Computed values

1. O at the Σ9 (114)[1-10] symmetric tilt grain boundary in bcc Mo, most stable interstitial site, one solute atom per 0.84 nm²: r²SCAN (remark: this method missed its lab check) segregation energy from an interstitial site in bulk Mo (negative if bound) -2.42 eV
2. indium gallium zinc oxide (InGaZnO4) (space group P2/m, No. 10), zinc-on-indium antisite defect (Zn_In), Ga and Zn ordered in rows, charge -1, on the In site with 6 O at 2.15 to 2.21 Å, atom: O with 1 Ga at 1.91 Å, 2 In at 2.18 to 2.20 Å and 1 Zn at 2.22 Å, 2.2 Å from the defect: HSE06 ΔSCF on r2SCAN geometries (remark: such values missed their lab check) core-level O 1s binding-energy shift (relative to the same site in the perfect crystal) -0.61 eV, core-level O 1s binding-energy shift (relative to the mean over O's sites in the perfect crystal) -0.71 eV
3. 5-layer stack of WSe2 in AbA BcB CaC AcA CaC stacking, stacking notation starts at the bottom, capitals mark anions: optB86b-vdW (remark: not checked against measurements) mean electrostatic potential at layer 2's atoms minus layer 1's (from the bottom) -41.1 mV, mean electrostatic potential at layer 3's atoms minus layer 2's (from the bottom) -50.0 mV, mean electrostatic potential at layer 4's atoms minus layer 3's (from the bottom) -1.1 mV, mean electrostatic potential at layer 5's atoms minus layer 4's (from the bottom) -8.9 mV
4. gaseous MnBr3, name: manganese tribromide: ωB97X-D3(BJ) Hirshfeld charge on the Mn atom 0.38 e, least positive Hirshfeld charge on one Br atom -0.14 e, most positive Hirshfeld charge on one Br atom -0.09 e, Hirshfeld spin population on the Mn atom 3.97, lowest Hirshfeld spin population on one Br atom -0.04, highest Hirshfeld spin population on one Br atom 0.04
5. reaction Ru(acac)3(g) + 3/2 BH3(g) → Ru(s) + 3/2 BH2OC(CH3)(CHC(CH3)(O))(g) + 3/2 Hacac(g), Hacac: acetylacetone (enol), acac: acetylacetonate: ωB97M(2) with measured sublimation enthalpies (remark: the same calculation in ωB97M-V missed its lab check) reaction enthalpy at 298 K -3.44 eV
6. gaseous RuOI2, name: diiodooxoruthenium: r2SCAN-D4//ωB97X-D3(BJ) (remark: not checked against measurements; a ground state's spin is unsure) vertical ionization energy 8.47 eV, adiabatic ionization energy 8.53 eV, adiabatic electron affinity 2.89 eV
7. electron-attachment-induced cleavage of vapor-phase C2H into neutral CH and the atomic carbon anion, parent molecule: ethynyl radical: B2GP-PLYP-D3(BJ)//ωB97X-D3(BJ) (remark: not checked against measurements) thermochemical threshold energy at 0 K 6.31 eV
8. zinc-blende Ge0.5Si0.5, tantalum-on-silicon substitution (Ta_Si), ordered supercell, defect charge +1, Ta displaced from the lattice site, akin to a vacancy–interstitial complex: HSE (remark: from a small supercell, whose images affect the defect strongly) distance from Ta to Ge (the 3rd nearest Ge among the neighbors of Ta and of its starting site) 2.63 Å, stretching force constant between Ta and Ge (the 3rd nearest Ge among the neighbors of Ta and of its starting site) 6.2 eV/Å², distance from Ta to Ge (the 4th to 5th nearest Ge among the neighbors of Ta and of its starting site) 2.98 Å, stretching force constant between Ta and Ge (the 4th to 5th nearest Ge among the neighbors of Ta and of its starting site) 1.9 eV/Å², distance from Ta to Ge (the 6th nearest Ge among the neighbors of Ta and of its starting site) 2.99 Å, stretching force constant between Ta and Ge (the 6th nearest Ge among the neighbors of Ta and of its starting site) 1.7 eV/Å²